Relaxed structures from a DFT study of S on As's site next to a vacancy of In in InGaAs2 (P-4m2)

They can include metastable forms and reference structures, such as a clean host or a free molecule. Learned potentials proposed many of the starting structures, and made any amorphous part.

A periodic cell (As127Ga64In63S, charge -1, net moment 1 μB), relaxed in HSE06:
255
Lattice="-16.6389 0 11.8529 16.6389 0 11.8529 0 16.6389 -11.8529" pbc="T T T"
As -0.019 14.557 -10.262
Ga 2.064 14.561 -8.903
As -2.09 16.63 -7.526
As 2.076 16.637 -7.524
In -4.147 12.478 -5.899
In -0.007 12.478 -5.932
In -4.173 16.63 -5.933
In 4.163 16.637 -5.935
In 8.309 16.601 -5.903
As 4.146 10.412 -4.353
As 4.146 14.543 -4.353
As 0 6.238 -4.332
As -4.156 10.391 -4.314
As -0.004 10.397 -4.334
As 8.324 14.523 -4.304
As -8.318 14.562 -4.317
As -4.156 14.565 -4.314
As -0.004 14.558 -4.334
Ga -6.24 10.391 -2.951
Ga -2.076 10.392 -2.954
Ga 2.078 10.396 -2.974
Ga 6.216 10.477 -2.985
Ga 6.216 14.478 -2.985
Ga -10.397 14.566 -2.952
Ga -6.24 14.564 -2.951
Ga -2.076 14.563 -2.954
Ga 2.078 14.559 -2.974
S 6.228 12.478 -1.673
As -2.074 8.311 -1.588
As 2.091 8.322 -1.595
As -6.234 12.478 -1.586
As -2.06 12.478 -1.589
As 2.114 12.478 -1.608
As 2.091 16.633 -1.595
As 6.259 16.55 -1.585
As 10.391 16.572 -1.601
As 10.046 12.478 -1.409
In 4.234 12.478 -0.061
In 12.298 12.478 -0.096
In -0.001 4.158 -0.001
In 4.163 4.173 0.001
In -4.157 8.31 0.006
In 0.012 8.316 0.001
In 4.177 8.338 0
In 8.341 8.571 0.032
In -8.32 12.478 0.004
In -4.147 12.478 0.004
In 0.031 12.478 -0.002
In 8.341 16.384 0.032
In 4.177 16.617 0
In 12.455 16.602 0.01
In 16.62 16.637 -0.003
As 8.334 10.769 1.531
As 8.334 14.186 1.53
As -4.167 2.061 1.595
As -0.007 2.078 1.597
As 4.159 2.089 1.596
As -8.319 6.186 1.588
As -4.163 6.23 1.601
As 0.005 6.237 1.599
As 4.17 6.254 1.595
As 8.321 6.372 1.568
As -12.487 10.394 1.589
As -8.318 10.383 1.59
As -4.152 10.394 1.596
As 0.021 10.398 1.593
As 4.224 10.424 1.582
As 12.454 10.439 1.589
As 4.224 14.531 1.582
As 12.454 14.516 1.589
As -12.487 14.562 1.589
As -8.318 14.572 1.59
As -4.152 14.561 1.596
As 0.021 14.557 1.593
Ga 2.121 10.417 2.939
Ga 6.335 10.447 2.949
Ga 10.349 10.448 2.941
Ga 14.527 10.407 2.948
Ga 2.121 14.538 2.939
Ga 6.335 14.508 2.949
Ga 10.349 14.507 2.941
Ga 14.527 14.548 2.948
Ga -2.091 2.075 2.966
Ga 2.077 2.083 2.963
Ga 6.243 2.094 2.963
Ga -6.247 6.229 2.972
Ga -2.08 6.239 2.968
Ga 2.091 6.245 2.964
Ga 6.259 6.273 2.959
Ga 10.386 6.271 2.96
Ga -10.403 10.393 2.954
Ga -6.238 10.396 2.965
Ga -2.066 10.398 2.96
Ga -10.403 14.563 2.954
Ga -6.238 14.559 2.965
Ga -2.066 14.558 2.96
As -6.247 4.14 4.327
As -2.085 4.158 4.336
As 2.085 4.162 4.335
As 6.247 4.178 4.325
As -10.394 8.313 4.325
As -6.251 8.318 4.339
As -2.081 8.321 4.334
As 2.096 8.334 4.32
As 6.253 8.349 4.322
As 10.387 8.35 4.321
As -14.575 12.478 4.313
As -10.399 12.478 4.314
As -6.237 12.478 4.329
As -2.073 12.478 4.324
As 2.093 12.478 4.333
As 14.553 12.478 4.335
As -6.251 16.637 4.339
As -2.081 16.635 4.334
As 2.096 16.621 4.32
As 6.253 16.606 4.322
As 10.387 16.605 4.32
As 6.227 12.478 4.379
As 10.422 12.478 4.378
In -8.317 -0.001 5.93
In -0.009 -0.001 5.921
In 8.319 4.147 5.933
In -12.468 4.16 5.929
In -8.32 4.169 5.933
In -4.17 4.163 5.931
In -0.001 4.162 5.927
In 4.171 4.156 5.929
In 12.469 4.153 5.931
In -12.476 8.319 5.917
In -4.166 8.334 5.936
In 0.01 8.329 5.918
In 4.175 8.328 5.921
In 8.322 8.317 5.93
In 12.466 8.326 5.92
In 16.63 8.317 5.921
In -8.33 8.354 5.95
In -12.491 12.478 5.891
In -8.325 12.478 5.921
In -4.15 12.478 5.926
In 0.005 12.478 5.922
In 8.326 12.478 5.94
In -4.166 16.621 5.936
In 0.01 16.627 5.918
In 4.175 16.627 5.921
In 4.155 12.478 5.955
As -12.474 2.077 7.52
As -8.319 2.086 7.526
As -4.165 2.077 7.52
As 0 2.078 7.521
As 4.17 2.067 7.525
As 8.322 2.058 7.525
As 12.469 2.068 7.525
As -12.469 6.249 7.525
As -4.17 6.248 7.525
As -0.001 6.246 7.518
As 4.165 6.239 7.52
As 8.32 6.23 7.525
As 12.474 6.239 7.52
As -8.317 6.258 7.525
As -8.315 10.432 7.549
As -4.177 10.41 7.527
As -0.003 10.401 7.523
As 4.156 10.391 7.54
As 8.321 10.393 7.536
As -4.177 14.545 7.527
As -0.003 14.555 7.523
As 4.156 14.564 7.54
Ga 6.252 2.018 8.902
Ga 10.393 2.032 8.913
Ga -10.396 2.103 8.896
Ga -6.241 2.095 8.898
Ga -2.082 2.083 8.889
Ga 2.084 2.073 8.888
Ga -14.555 6.243 8.888
Ga 2.08 6.238 8.887
Ga 6.243 6.213 8.896
Ga 10.398 6.221 8.898
Ga 14.557 6.234 8.889
Ga -10.387 6.298 8.902
Ga -6.246 6.284 8.913
Ga -2.086 6.253 8.891
Ga -2.095 10.415 8.884
Ga 2.071 10.396 8.897
Ga 6.242 10.389 8.901
Ga -2.095 14.54 8.884
Ga 2.071 14.559 8.897
Ga -6.225 10.549 8.971
Ga -6.225 14.407 8.971
As -10.4 0.017 10.264
As -6.238 0.012 10.266
As -2.074 0.006 10.265
As 6.244 4.117 10.259
As 10.397 4.132 10.261
As -14.557 4.161 10.256
As -10.395 4.199 10.259
As -6.241 4.185 10.261
As -2.083 4.165 10.257
As 2.082 4.155 10.256
As 14.555 4.151 10.257
As -2.098 8.329 10.258
As 2.071 8.313 10.263
As 6.239 8.299 10.264
As 10.401 8.304 10.266
As -10.38 8.405 10.268
As -6.248 8.383 10.251
As -2.144 12.478 10.27
As 2.053 12.478 10.266
As 6.234 12.478 10.266
As -2.098 16.626 10.258
In -0.019 8.318 11.85
In -0.051 12.478 11.845
In 4.142 12.478 11.85
In -12.485 0.008 11.853
In -8.32 0.031 11.86
In -4.157 0.006 11.859
In 0.012 0.001 11.854
In 4.163 4.144 11.854
In 8.321 4.071 11.862
In 12.476 4.144 11.86
In -8.318 4.245 11.862
In -4.163 4.173 11.859
In -0.001 4.159 11.852
In 4.154 8.309 11.853
In 8.319 8.285 11.86
In -4.184 8.353 11.863
As 8.32 1.944 13.421
As -8.319 2.131 13.441
As 4.17 2.063 13.447
As 4.159 6.228 13.449
As -4.167 6.256 13.448
As -0.019 10.398 13.444
As -4.163 2.086 13.454
As 0.005 2.08 13.452
As -0.007 6.238 13.45
Ga 6.259 2.044 14.812
Ga 10.386 2.045 14.813
Ga -6.247 2.087 14.825
Ga -2.079 2.078 14.82
Ga 2.091 2.071 14.817
Ga -2.091 6.241 14.819
Ga 2.077 6.234 14.816
Ga 6.243 6.223 14.816
Ga 2.064 10.394 14.803
As -10.394 0.004 16.178
As 6.247 4.139 16.178
As -6.247 4.176 16.18
As -2.085 4.158 16.189
As 2.085 4.155 16.188
As -2.09 8.325 16.18
As 2.076 8.318 16.182
In -0.001 4.154 17.78
As -0.001 2.071 19.371
Ga -2.086 2.064 20.743
Ga 2.08 2.078 20.74
As 2.071 0.003 22.116

A periodic cell (As127Ga64In63S, charge -2), relaxed in HSE06:
255
Lattice="-16.6389 0 11.8529 16.6389 0 11.8529 0 16.6389 -11.8529" pbc="T T T"
As -0.019 14.557 -10.26
Ga 2.065 14.56 -8.902
As -2.091 16.631 -7.527
As 2.077 16.637 -7.522
In -0.016 12.479 -5.937
In -4.18 16.636 -5.938
In 4.162 16.635 -5.927
In 8.309 16.602 -5.893
As -0.001 6.24 -4.332
As -4.162 10.401 -4.333
As -0.005 10.401 -4.334
As 4.151 10.411 -4.338
As 4.151 14.547 -4.338
As 8.325 14.527 -4.292
As -8.318 14.559 -4.336
As -4.162 14.557 -4.333
As -0.005 14.558 -4.334
Ga 2.081 6.246 -2.963
Ga -2.086 10.397 -2.965
Ga 2.076 10.4 -2.968
Ga 6.223 10.466 -2.962
Ga 6.223 14.492 -2.962
Ga -10.393 14.565 -2.967
Ga -6.243 14.564 -2.966
Ga -2.086 14.561 -2.965
Ga 2.076 14.558 -2.968
Ga 10.407 14.419 -2.853
S 6.228 12.479 -1.668
As -2.077 8.317 -1.592
As 2.089 8.323 -1.593
As -6.235 12.479 -1.594
As -2.063 12.479 -1.593
As 2.12 12.479 -1.599
As 2.089 16.635 -1.593
As 6.279 16.572 -1.568
As 10.37 16.595 -1.585
As 10.038 12.479 -1.394
In 12.288 12.479 -0.077
In -0.001 4.159 0.002
In 4.165 4.173 0.004
In -4.159 8.316 0.003
In 0.008 8.321 0
In 4.184 8.341 -0.004
In -8.32 12.479 -0.001
In -4.151 12.479 0
In 0.03 12.479 -0.004
In 4.244 12.479 -0.044
In 4.184 16.618 -0.004
In 12.448 16.604 0.005
In 16.624 16.635 -0.005
In 8.343 8.504 0.11
In 8.343 16.455 0.11
As 8.334 10.748 1.42
As 8.334 14.21 1.42
As -4.17 2.064 1.596
As -0.005 2.077 1.597
As 4.161 2.085 1.595
As -8.32 6.221 1.593
As -4.164 6.237 1.601
As 0.003 6.241 1.599
As 4.172 6.253 1.596
As 8.32 6.294 1.581
As -12.485 10.398 1.59
As -8.318 10.395 1.593
As -4.154 10.399 1.597
As 0.021 10.401 1.594
As 4.239 10.416 1.586
As 12.438 10.43 1.594
As 4.239 14.542 1.586
As 12.438 14.528 1.594
As -12.485 14.56 1.59
As -8.318 14.563 1.593
As -4.154 14.56 1.597
As 0.021 14.557 1.594
Ga 2.133 10.418 2.93
Ga 6.409 10.407 2.9
Ga 10.276 10.409 2.89
Ga 14.515 10.407 2.939
Ga 2.133 14.54 2.93
Ga 10.276 14.549 2.89
Ga 6.409 14.551 2.9
Ga 14.515 14.551 2.94
Ga -2.093 2.076 2.963
Ga 2.078 2.082 2.963
Ga 6.243 2.081 2.968
Ga -10.396 6.238 2.968
Ga -6.246 6.244 2.977
Ga -2.081 6.243 2.968
Ga 2.093 6.248 2.961
Ga 6.261 6.253 2.97
Ga 10.383 6.252 2.971
Ga -10.403 10.399 2.959
Ga -6.238 10.403 2.971
Ga -2.066 10.402 2.962
Ga -10.403 14.559 2.959
Ga -6.238 14.556 2.971
Ga -2.066 14.556 2.962
As -6.243 4.16 4.335
As -2.084 4.16 4.334
As 2.084 4.163 4.334
As 6.243 4.161 4.333
As -10.395 8.323 4.333
As -6.25 8.328 4.348
As -2.082 8.324 4.336
As 2.097 8.336 4.318
As 6.251 8.336 4.32
As 10.39 8.338 4.318
As -14.572 12.479 4.32
As -10.399 12.479 4.325
As -6.237 12.479 4.34
As -2.076 12.479 4.331
As 2.101 12.479 4.326
As 6.251 12.479 4.314
As 10.399 12.479 4.313
As 14.545 12.479 4.327
As -10.395 16.635 4.333
As -6.249 16.63 4.348
As -2.082 16.634 4.336
As 2.097 16.622 4.318
As 6.251 16.622 4.32
As 10.39 16.62 4.317
In -8.317 0.008 5.92
In -0.012 -0.001 5.92
In 8.319 4.144 5.937
In -12.472 4.166 5.933
In -8.32 4.175 5.937
In -4.166 4.168 5.935
In -0.001 4.163 5.926
In 4.167 4.154 5.933
In 12.473 4.151 5.934
In -12.477 8.323 5.926
In -4.164 8.339 5.944
In 0.012 8.331 5.917
In 4.181 8.325 5.917
In 8.322 8.311 5.92
In 12.459 8.323 5.915
In 16.627 8.32 5.92
In -12.49 12.479 5.907
In -8.325 12.479 5.936
In -4.151 12.479 5.943
In 0.015 12.479 5.917
In 4.196 12.479 5.912
In 8.326 12.479 5.902
In 12.451 12.479 5.911
In -4.164 16.619 5.944
In 0.012 16.627 5.917
In 4.181 16.633 5.917
In -8.33 8.356 5.96
As -12.476 2.079 7.52
As -8.318 2.088 7.526
As -4.163 2.078 7.52
As -0.001 2.08 7.52
As 4.167 2.07 7.53
As 8.322 2.062 7.531
As 12.473 2.071 7.529
As -12.472 6.25 7.53
As -4.166 6.249 7.529
As 0.001 6.247 7.517
As 4.163 6.241 7.52
As 8.32 6.232 7.526
As 12.476 6.241 7.52
As -8.317 6.257 7.531
As -4.181 10.409 7.542
As -0.002 10.404 7.522
As 4.162 10.402 7.522
As 8.321 10.4 7.517
As -4.181 14.549 7.542
As -0.002 14.554 7.522
As 4.162 14.557 7.521
As -8.314 10.432 7.561
Ga 6.25 2.017 8.91
Ga 10.396 2.033 8.92
Ga -14.557 2.08 8.888
Ga -10.396 2.104 8.895
Ga -6.24 2.096 8.897
Ga -2.084 2.085 8.89
Ga 2.081 2.074 8.89
Ga 2.082 6.239 8.888
Ga 6.243 6.215 8.895
Ga 10.399 6.224 8.897
Ga 14.555 6.234 8.89
Ga -10.389 6.302 8.91
Ga -6.243 6.287 8.92
Ga -2.083 6.255 8.892
Ga -2.094 10.418 8.889
Ga 2.08 10.401 8.885
Ga 6.246 10.393 8.885
Ga 10.395 10.395 8.887
Ga -2.094 14.54 8.889
Ga 2.08 14.557 8.885
Ga -6.232 10.539 9
As -10.399 0.013 10.258
As -6.239 0.007 10.26
As -2.077 0.003 10.261
As 6.243 4.126 10.259
As 10.398 4.141 10.261
As -14.557 4.162 10.259
As -10.396 4.194 10.259
As -6.24 4.178 10.261
As -2.083 4.166 10.26
As 2.082 4.157 10.259
As 14.556 4.153 10.26
As -2.096 8.33 10.261
As 2.074 8.319 10.258
As 6.24 8.307 10.258
As 10.4 8.313 10.26
As -10.359 8.387 10.285
As -6.269 8.363 10.268
As -2.15 12.479 10.278
As 2.055 12.479 10.262
As 6.235 12.479 10.257
As -2.096 16.628 10.261
In -12.482 0.005 11.85
In -0.015 8.323 11.848
In 4.157 8.314 11.85
In -0.05 12.479 11.842
In 4.146 12.479 11.845
In -8.32 0.013 11.856
In -4.159 0.004 11.856
In 0.008 -0.001 11.853
In 4.165 4.146 11.857
In 8.321 4.117 11.864
In 12.474 4.146 11.863
In -8.317 4.202 11.863
In -4.165 4.173 11.863
In -0.001 4.16 11.854
In 8.319 8.306 11.856
In -4.191 8.354 11.858
As 8.32 2.025 13.434
As -8.319 2.099 13.446
As 4.172 2.066 13.449
As -0.005 6.242 13.45
As 4.161 6.235 13.448
As -4.169 6.255 13.449
As -0.019 10.401 13.445
As -4.164 2.082 13.454
As 0.003 2.079 13.452
Ga -6.246 2.075 14.83
Ga -2.081 2.077 14.821
Ga 2.093 2.072 14.814
Ga 6.261 2.066 14.823
Ga 10.383 2.067 14.824
Ga -2.093 6.244 14.816
Ga 2.078 6.238 14.816
Ga 2.065 10.398 14.804
As -6.243 4.159 16.188
As -2.084 4.16 16.187
As 2.084 4.157 16.187
As 6.243 4.158 16.186
As -2.091 8.327 16.179
As 2.077 8.322 16.184
In 0 4.156 17.779
As 0.001 2.072 19.37
Ga -2.083 2.064 20.745
As 2.074 0 22.111

A periodic cell (As127Ga64In63S, net moment 2 μB), relaxed in DD-r2SCAN (8% exact exchange):
255
Lattice="-16.578 0 11.8196 16.578 0 11.8196 0 16.578 -11.8196" pbc="T T T"
As -0.001 14.535 -10.23
Ga -2.069 14.535 -8.874
Ga 2.068 14.535 -8.874
In -0.001 8.283 -5.903
In -4.144 12.439 -5.907
In -0.001 12.433 -5.898
In 4.143 12.439 -5.907
In -0.001 16.574 -5.886
As -0.001 6.203 -4.314
As -4.142 10.358 -4.315
As -0.001 10.355 -4.31
As 4.141 10.358 -4.315
As -8.308 14.513 -4.308
As -4.148 14.516 -4.316
As -0.001 14.501 -4.299
As 4.147 14.516 -4.316
As 8.307 14.513 -4.308
Ga 6.218 10.361 -2.956
Ga -6.231 14.512 -2.956
Ga 6.23 14.512 -2.956
Ga -2.054 6.178 -2.929
Ga 2.053 6.178 -2.929
Ga -2.073 10.349 -2.949
Ga 2.072 10.349 -2.949
Ga -2.08 14.503 -2.946
Ga 2.079 14.503 -2.946
As -2.071 8.268 -1.591
As 2.07 8.268 -1.591
As -6.223 12.435 -1.597
As -2.076 12.424 -1.591
As 2.075 12.424 -1.591
As 6.222 12.435 -1.597
As -2.087 16.576 -1.585
As 2.086 16.576 -1.585
In -4.13 4.134 0
In 4.129 4.134 0.001
In -0.001 8.25 0.004
In -8.29 8.288 0.003
In -4.147 8.28 0
In 4.146 8.28 0
In 8.288 8.288 0.004
In -8.3 12.434 -0.003
In -4.152 12.43 -0.001
In -0.001 12.417 0.001
In 4.151 12.43 -0.001
In 8.298 12.434 -0.003
In -12.658 16.575 -0.038
In 12.657 16.575 -0.038
In -0.001 4.054 0.063
As -4.068 2.058 1.586
As 4.067 2.058 1.586
As -8.289 6.213 1.598
As -4.143 6.208 1.596
As -0.001 6.169 1.607
As 4.141 6.208 1.596
As 8.288 6.213 1.598
As -0.001 10.335 1.589
As -12.436 10.37 1.595
As -8.293 10.363 1.597
As -4.151 10.355 1.589
As 4.15 10.355 1.589
As 8.292 10.363 1.597
As 12.435 10.37 1.595
As -12.451 14.522 1.584
As -8.302 14.506 1.592
As -4.154 14.504 1.589
As -0.001 14.498 1.588
As 4.153 14.504 1.589
As 8.301 14.506 1.592
As 12.45 14.522 1.584
S -0.001 2.031 1.66
Ga -6.167 2.064 2.947
Ga 6.166 2.064 2.947
Ga -2.078 10.356 2.946
Ga 2.077 10.356 2.946
Ga -10.376 14.512 2.947
Ga -2.077 14.506 2.945
Ga 2.076 14.506 2.945
Ga 10.374 14.512 2.947
Ga -2.001 2.107 2.966
Ga 2 2.107 2.966
Ga -10.364 6.214 2.962
Ga -6.215 6.213 2.957
Ga -2.075 6.219 2.963
Ga 2.074 6.219 2.963
Ga 6.214 6.213 2.957
Ga 10.362 6.214 2.962
Ga -14.508 10.378 2.954
Ga -10.367 10.363 2.96
Ga -6.219 10.362 2.958
Ga 6.218 10.362 2.958
Ga 10.365 10.363 2.96
Ga 14.507 10.378 2.954
Ga -6.225 14.507 2.952
Ga 6.224 14.507 2.952
As -2.048 0.026 4.312
As 2.047 0.026 4.312
As -6.209 4.136 4.314
As 6.208 4.136 4.314
As -2.058 4.158 4.334
As 2.057 4.158 4.334
As -10.369 8.287 4.323
As -6.22 8.287 4.316
As -2.074 8.29 4.317
As 2.072 8.29 4.317
As 6.219 8.287 4.316
As 10.368 8.287 4.323
As -10.366 12.441 4.316
As -6.214 12.438 4.319
As -2.079 12.429 4.299
As 2.078 12.429 4.299
As 6.213 12.438 4.32
As 10.365 12.441 4.316
As -14.516 12.451 4.317
As 14.515 12.451 4.317
In -8.287 0.002 5.91
In -4.132 0.013 5.905
In 4.131 0.013 5.905
In 8.285 0.002 5.91
In -8.289 4.134 5.91
In -4.146 4.139 5.917
In 4.145 4.139 5.917
In 8.288 4.134 5.91
In -0.001 4.154 5.943
In -12.443 8.277 5.92
In -8.292 8.288 5.912
In -4.148 8.291 5.91
In -0.001 8.289 5.911
In 4.147 8.291 5.91
In 8.291 8.288 5.912
In 12.442 8.277 5.92
In -8.288 12.441 5.912
In -4.135 12.445 5.916
In -0.001 12.419 5.881
In 4.133 12.445 5.916
In 8.286 12.441 5.912
In -0.001 16.572 5.896
As -12.473 2.052 7.525
As -8.31 2.067 7.513
As -4.153 2.072 7.516
As -0.001 2.071 7.522
As 4.152 2.072 7.516
As 8.309 2.067 7.513
As 12.472 2.052 7.525
As -12.451 6.199 7.518
As -8.293 6.211 7.502
As -4.145 6.218 7.506
As -0.001 6.229 7.522
As 4.144 6.218 7.506
As 8.292 6.211 7.502
As 12.45 6.199 7.518
As -8.289 10.364 7.502
As -4.145 10.364 7.5
As -0.001 10.362 7.497
As 4.144 10.364 7.5
As 8.288 10.364 7.502
As -4.116 14.519 7.513
As 0 14.483 7.459
As 4.115 14.519 7.513
Ga -10.396 2.058 8.87
Ga -6.236 2.07 8.871
Ga -2.079 2.073 8.877
Ga 2.077 2.073 8.877
Ga 6.235 2.07 8.87
Ga 10.395 2.058 8.87
Ga -10.368 6.208 8.865
Ga -6.222 6.217 8.865
Ga -2.077 6.224 8.875
Ga 2.076 6.224 8.875
Ga 6.221 6.217 8.865
Ga 10.367 6.208 8.865
Ga -6.215 10.368 8.865
Ga -2.072 10.37 8.86
Ga 2.071 10.37 8.86
Ga 6.214 10.368 8.865
Ga 10.359 10.361 8.864
Ga -6.185 14.518 8.869
Ga 6.184 14.518 8.869
Ga -2.027 14.568 8.877
Ga 2.026 14.568 8.877
As -10.48 0 10.25
As -6.267 0.001 10.235
As 6.265 0.001 10.235
As 10.479 0.001 10.25
As -14.532 4.081 10.245
As -10.375 4.137 10.227
As -6.227 4.145 10.228
As -2.077 4.149 10.232
As 2.076 4.149 10.232
As 6.226 4.145 10.228
As 10.374 4.137 10.227
As 14.53 4.081 10.245
As -10.361 8.285 10.223
As -6.219 8.292 10.224
As -2.075 8.301 10.228
As 2.074 8.301 10.228
As 6.218 8.292 10.224
As 10.36 8.285 10.223
As -6.205 12.439 10.226
As 6.204 12.439 10.226
As -2.075 12.452 10.196
As 2.074 12.452 10.196
As -1.719 16.549 10.315
As 1.717 16.549 10.315
In -8.368 0 11.817
In -4.177 0.001 11.818
In -0.001 -0.001 11.82
In 4.175 0.001 11.818
In 8.367 0 11.817
In -8.302 4.142 11.82
In -4.154 4.147 11.821
In 4.153 4.147 11.821
In 8.301 4.142 11.82
In -0.001 4.157 11.821
In -4.148 8.297 11.821
In -0.001 8.321 11.819
In 4.147 8.297 11.821
In -4.125 12.442 11.817
In 4.124 12.442 11.817
In -0.001 12.487 11.772
As -8.326 2.071 13.415
As -4.162 2.073 13.411
As -0.001 2.078 13.409
As 4.161 2.073 13.411
As 8.325 2.071 13.415
As -4.149 6.222 13.412
As -0.001 6.239 13.411
As 4.148 6.222 13.412
As -0.001 10.412 13.407
Ga -6.238 2.07 14.773
Ga -2.08 2.072 14.766
Ga 2.079 2.072 14.766
Ga 6.237 2.07 14.773
Ga -2.075 6.227 14.769
Ga 2.074 6.227 14.769
As -10.372 0 16.136
As -6.223 0 16.133
As -2.076 0 16.122
As 2.075 0 16.122
As 6.221 0 16.133
As 10.371 0 16.136
As -6.212 4.137 16.144
As -2.077 4.15 16.123
As 2.076 4.15 16.123
As 6.211 4.137 16.144
As -2.069 8.299 16.135
As 2.067 8.299 16.135
In -4.144 0.001 17.726
In 4.143 0.001 17.726
In -4.131 4.125 17.742
In -0.001 4.146 17.709
In 4.13 4.125 17.743
As 0 2.077 19.289
Ga -2.018 1.978 20.716
Ga 2.016 1.978 20.716
